| compound | space group | method | result |
|---|---|---|---|
| hexagonal N$_{2}$SnZr$_{3}$ | P6$_{3}$/mmc, hexagonal | r2SCAN meta-GGA | states at the Fermi level per eV per atom of its element (Zr 4d) 0.42; states at the Fermi level per eV per atom of its element (Sn 5s) 0.051; states at the Fermi level per eV per atom of its element (Sn 5p) 0.18; states at the Fermi level per eV per atom of its element (N 2p) 0.079 |
| Hf2CN | P4/mmm | r2SCAN meta-GGA | states at the Fermi level per eV per atom of its element (Hf 5d) 0.29; states at the Fermi level per eV per atom of its element (C 2p) 0.12; states at the Fermi level per eV per atom of its element (N 2p) 0.087 |
| monoclinic BiPdPt | C2/m, monoclinic | r2SCAN meta-GGA | states at the Fermi level per eV per atom of its element (Pd 4d) 0.28; states at the Fermi level per eV per atom of its element (Pt 5d) 0.45; states at the Fermi level per eV per atom of its element (Bi 6s) 0.041; states at the Fermi level per eV per atom of its element (Bi 6p) 0.41 |
| orthorhombic AgAuZn | Imm2, orthorhombic | r2SCAN meta-GGA | states at the Fermi level per eV per atom of its element (Ag 4d) 0.039; states at the Fermi level per eV per atom of its element (Au 5d) 0.061; states at the Fermi level per eV per atom of its element (Zn 3d) 0.005 |
| monoclinic Co$_{2}$NZr$_{6}$ | P2$_{1}$/c, monoclinic | r2SCAN meta-GGA | states at the Fermi level per eV per atom of its element (Zr 4d) 0.73; states at the Fermi level per eV per atom of its element (Co 3d) 0.60; states at the Fermi level per eV per atom of its element (N 2p) 0.053 |
| tetragonal InIr$_{2}$U$_{2}$ | P4/mbm, tetragonal | r2SCAN meta-GGA | states at the Fermi level per eV per atom of its element (U 6d) 0.42; states at the Fermi level per eV per atom of its element (U 5f) 1.56; states at the Fermi level per eV per atom of its element (Ir 5d) 0.25; states at the Fermi level per eV per atom of its element (In 5s) 0.031; states at the Fermi level per eV per atom of its element (In 5p) 0.22 |
| orthorhombic CoNbPt$_{2}$ | Pmmn, orthorhombic | r2SCAN meta-GGA | states at the Fermi level per eV per atom of its element (Nb 4d) 0.49; states at the Fermi level per eV per atom of its element (Co 3d) 0.56; states at the Fermi level per eV per atom of its element (Pt 5d) 0.20 |
| CsFeTiSe3 | P21/m | r²SCAN+rVV10 | states at the Fermi level per eV per atom of its element (Fe 3d) 0.53; states at the Fermi level per eV per atom of its element (Ti 3d) 0.79; states at the Fermi level per eV per atom of its element (Se 4p) 0.058 |